- BaLaCa2Pt in P4/mmm, no. 123: hybrid DFT (HSE06) density of states within about 0.2 eV of the Fermi level 0.554 states/eV per atom
- CaPd5Si in P4/mmm, no. 123: hybrid DFT (HSE06) density of states within about 0.2 eV of the Fermi level 0.202 states/eV per atom
- TaNbWMo3 in Pm, no. 6: SG4 density of states within about 0.2 eV of the Fermi level 0.493 states/eV per atom
- Ge8SiC in Imm2, no. 44, (001) in-plane biaxial strain of -2.4%: DFT-PBEsol density of states within about 0.2 eV of the Fermi level 0.112 states/eV per atom, energy relative to the unstrained cell 11.30 meV/atom, mean in-plane stress, positive in tension -3.863 GPa
- rocksalt GaTe in Fm-3m, no. 225: revTPSS density of states within about 0.2 eV of the Fermi level 0.394 states/eV per atom, mean Fermi velocity 11.56 10⁵ m/s
- rock-salt InSe in Fm-3m: PBEsol+SOC density of states within about 0.2 eV of the Fermi level 0.505 states/eV per atom, mean Fermi velocity 8.416 10⁵ m/s
- La2Ag4ZnIn3 in Amm2, no. 38, [100]–[010] shear strain: +2.25%: DFT (r2SCAN) (remark: doubtful) density of states within about 0.2 eV of the Fermi level 0.594 states/eV per atom
- Al2PSb in R-3m, no. 166: DFT (LDA) density of states within about 0.2 eV of the Fermi level 0.366 states/eV per atom